Calculations on Sc2RuBiO6 [R3] with MACE-MPA-0 (machine-learned potential) yield a VRH shear modulus G of 41.94 GPa, a Young's modulus E in the Hill approximation of 114.2 GPa, an elastic stiffness constant C11 of 199.2 GPa, an elastic stiffness constant C12 of 120.0 GPa, an elastic stiffness constant C13 of 108.0 GPa and an elastic stiffness constant C33 of 173.8 GPa. With PET-MAD-S 1.6 (machine-learned potential), we obtain for CdZnS2 [P3m1] (+1.5% uniaxial strain along [1-100]) an average volume per atom of 22 Å3/atom. Calculations on Mo3S8Ta [Pmm2] (-2.4% uniaxial strain along [001]) with DFT (PBE) yield an electronic density of states near the Fermi level (within about 0.4 eV) of 0.229 states/eV per atom. With DFT (PBE), we obtain for GaIn3P4 [P-43m] (-1% uniaxial strain along [110]) an average volume per atom of 25 Å3/atom. With PBE0, we obtain for willemite-II trisilicon tetranitride a computed band-gap energy of 6.3 eV. Experiment gives Si3N4 (amorphous) a band gap of 5.0 eV (approximate value). Calculations on Ga3In5Se5Te3 [Cm] with SevenNet-l3i5+D3(BJ) (machine-learned potential) yield an average volume per atom of 30 Å3/atom. Calculations on vacancy-ordered double perovskite Rb2TiCl6 [Fm-3m] with DFT-LDA yield a computed min. direct gap of 2.000 eV. Calculations on trimagnesium diphosphide (Mg3P2) [P-3m1] with DFT (PBEsol) yield an ε_s of 21. With PBEsol+SOC, we obtain for InNaO [P4/mmm] an electronic density of states near the Fermi level (within about 0.2 eV) of 0.224 states/eV per atom. Calculations on CdSeTeZn [R3m] with HSE06@PBE yield a computed min. direct gap of 1.543 eV. With MACE-MPA-0 (machine-learned potential), we obtain for Al2CuNi [P4/mmm] (-1.5% biaxial strain in the (110) plane) (remark: without LO-TO splitting) an ω_max(Γ) of 350 1/cm. With revTPSS, we obtain for Cd3SeTe2 [Cm] (Cm order with 44% unlike pairs) (remark: doubtful: it includes the strain energy of another functional's geometry) a relative energy vs. the Cm ordering with 39% heteroatomic pairs of 2.981 meV atom⁻¹. Calculations on AlCrN2Ti4 [P-6m2] (+1% uniaxial strain along [0001], other dimensions held) with MACE-MPA-0 (machine-learned potential) yield an E(ε) − E(0) of 1.099 meV atom⁻¹ and a uniaxial stress (tension positive) of 2.716 GPa. With DFT (PBEsol), we obtain for Pb3P2O8 [C2] a computed min. direct gap of 3.730 eV. With EAM (force field), we obtain for TiTaMo4 [P2/m] (+0.75% biaxial strain in the (001) plane) an E(ε) − E(0) of 2.063 meV atom⁻¹ and a half-trace of the in-plane stress tensor (compression negative) of 2.701 GPa. With PET-OMAD-S (machine-learned potential), we obtain for Ge5Si3Sn2 [Cm] (-1.2% biaxial strain in the (100) plane) an average volume per atom of 24 Å3/atom. Calculations on Mn5Pr2Si4 [Fmmm] with DFT (PBE) yield an enthalpy of formation of -0.4 eV/atom. With PW91, we obtain for Bi2O6SnSr [R32] a hole effective mass (harmonic mean over directions) of 0.326 mₑ. With DFT (PBE), we obtain for AlGaNP [R3m] (at 2 GPa) an average volume per atom of 16 Å3/atom. Calculations on Cd3SSeTe [P3m1] (+3% biaxial strain in the (0001) plane) with Stillinger-Weber (force field) yield an average volume per atom of 30 Å3/atom. Calculations on GeSi4 [R-3m] (-1% biaxial strain in the (0001) plane) with GFN1-xTB (tight binding) yield an average volume per atom of 22 Å3/atom. Calculations on Ge3O9Sn2Zr [Cmmm] with DFT (PBEsol) yield a CBM effective mass of 0.60 mₑ. Calculations on a two-dimensional structure of zirconium(IV) telluride (ZrTe2) (on the lattice of TiTe2) with DFT (PBE) yield an electron work function of 4.7 eV. Calculations on Sr2NiOsO6 [P4/mmm] with DFT (PBE) yield an enthalpy of formation of -1.7 eV/atom. Calculations on La2NAs [P3m1] with HSE06@PBE yield a computed min. direct gap of 2.005 eV. Calculations on B1 carborundum with DFT (PBEsol) yield a Voigt-Reuss-Hill Poisson ratio ν_VRH of 0.171, a polycrystalline longitudinal elastic wave velocity v_l of 11.63 km s⁻¹, a transverse sound velocity v_t of the polycrystalline aggregate of 7.331 km s⁻¹ and an elastic Debye temperature θ_D of 1190 K. Measurements on SiC (phase not stated) find a longitudinal speed of sound of 12099 m/s (ceramic), a transverse speed of sound of 7.74 km/s (ceramic, SiC-B grade, density 3.23 g/cm3) and a Debye temperature of 1200 K (298 K). Measurements on SiC (α, P63mc) find a Poisson's ratio of 0.19 (ceramic). Calculations on Hf3N4Zr [C2/m] (on the lattice of ZrTi3N4) with DFT (PBEsol) yield an average nearest-neighbor distance of 2.142 Å and a mean distance d_avg of the 6 nearest atoms from the Hf site of 2.144 Å. With DFT (PBEsol), we obtain for MnPtAs [F-43m] a net magnetic moment μ of 1.3 μB per atom. Calculations on Mn3O12PbV4 [Im-3] with DFT (PBE) yield a crystallographic density D_x of 6.075 g/cm³, an average nearest-neighbor distance of 2.011 Å, a cell length a of 7.487 Å and a mean distance d_avg of the 12 nearest atoms from the Pb site of 2.703 Å. With r2SCAN meta-GGA, we obtain for LaAl4 [I4/mmm] an average volume per atom of 21 Å3/atom. With PBE+D3(BJ), we obtain for CaF4Sn [P4/nmm] a crystallographic density D_x of 4.285 g/cm³, an average nearest-neighbor distance of 2.238 Å, a cell length a of 4.283 Å, a unit-cell edge length c of 9.919 Å and a mean distance d_avg of the 5 nearest atoms from the Sn site of 2.224 Å. Calculations on InAl5N5P [P3m1] with MACE-MPA-0 (machine-learned potential) yield a B_0 of 149 GPa.